Simulation summary

Formula & Space group & System & Theory & Remark & Result \\
\hline
Ba3Sn2 & P43212 & -1.5% uniaxial strain along [001], other dimensions held & mBJ & - & hole mass (harmonic mean over directions) 0.878 m_e \\
Bi₂WO₆ & Cmce & ε = +2% along [001], all other strain components zero & GGA-PBEsol & - & hole mass (harmonic mean over directions) 1.901 m_e; energy relative to the unstrained cell 4.309 meV/atom; uniaxial stress, positive in tension 5.533 GPa \\
Pb₅HgS₆ & P6̄m2 & - & GLLB-SC & - & hole mass (harmonic mean over directions) 0.307 m_e \\
La₄PdZnO₈ & C2/m & - & r²SCAN & doubtful & hole mass (harmonic mean over directions) 1.527 m_e \\
SrGa₂O₄ & Cc & - & DFT-LDA & - & hole mass (harmonic mean over directions) 1.374 m_e \\
Ge3C5 & P-43m & - & GGA-PBEsol & - & hole mass (harmonic mean over directions) 0.532 m_e; shear modulus (Hill average) 183.1 GPa; Young's modulus (Hill average) 430.7 GPa; elastic constant C11 406.1 GPa; elastic constant C12 129.3 GPa \\
CsCuSe₂ & Cmcm & - & GGA-PBEsol & doubtful & hole mass (harmonic mean over directions) 3.605 m_e \\
ScInN₂ & P4/mmm & - & DFT-LDA & doubtful & hole mass (harmonic mean over directions) 0.518 m_e \\
Cs₂ZnSeSO₆ & R3̄m & -0.5% (0001) biaxial strain & GGA-PBEsol & doubtful & hole mass (harmonic mean over directions) 6.648 m_e \\
Ce₃HfO₈ & P4/mmm & - & GGA-PBE & doubtful & hole mass (harmonic mean over directions) 1.520 m_e \\
WMo3O12 & Pm & +4.5% biaxial strain in the (001) plane & rev-vdW-DF2 & - & hole mass (harmonic mean over directions) 2.383 m_e; energy relative to the unstrained cell 33.33 meV/atom; mean in-plane stress, positive in tension 8.470 GPa \\
K₂Zn₆O₇ & P4₂/mnm & - & r²SCAN & doubtful & hole mass (harmonic mean over directions) 1.398 m_e \\